DFT results

## otherwise H-covered Si(001)-2×1, reaction GeH3Cl(g) → GeH3* + Cl* (dissociative adsorption) at the two atoms of one dimer (bare Si and bare Si), 2.36 nm² cell
transition-state theory on HSE06-D3(BJ)//r2SCAN+rVV10 with a ωB97M-V cluster correction results
remark: r2SCAN+rVV10 missed its lab check on barriers
log10(r/s⁻¹) per free site from the gas at 1 Torr and 600 °C: 4.1
log10(r/s⁻¹) per free site from the gas at 1 Torr and 800 °C: 3.8
log10(r/s⁻¹) per free site from the gas at 1 Torr and 1000 °C: 3.6
common logarithm of the rate coefficient in s⁻¹ for reaction from the adsorbed state at T = 400 °C: 10.9
common logarithm of the rate coefficient in s⁻¹ for reaction from the adsorbed state at T = 600 °C: 11.2
common logarithm of the rate coefficient in s⁻¹ for reaction from the adsorbed state at T = 800 °C: 11.4

## cubic ruthenium aluminide (RuAl) (#221), randomly distributed substitutional Mo on Al sites, 6% of Al sites, equivalent to 2.8 per 100 total lattice sites, no thermal vibrations, isotropic average
r2SCAN + Kubo-Greenwood on PBEsol geometries results
remark: not checked against measurements
residual electrical resistivity: 15.0 μΩ cm
residual resistivity per unit defect concentration: 5.3 μΩ cm per % of sites

## zinc-blende SiGe (F-43m), interstitial C, an ordered alloy, charge -1, spin 1/2, about Cs symmetry, nucleus: Si with 1 C at 1.78 Å and 3 Ge at 2.37 to 2.49 Å, 3.07 Å from the atom with the most spin
hybrid DFT (HSE06) results
remark: the isotropic part lacks core polarization
smallest-magnitude principal value of the ²⁹Si hyperfine tensor: -69.1 MHz
median-magnitude eigenvalue of A(²⁹Si): -69.8 MHz
largest-magnitude principal component of A(²⁹Si): -73.3 MHz

## elementary step CHNH* + * → CH* + NH* on Al-terminated Al3Ta(110)
RPBE//rev-vdW-DF2 results
remark: not checked against measurements
surface reaction energy ΔE, each adsorbate in its own cell: -0.56 eV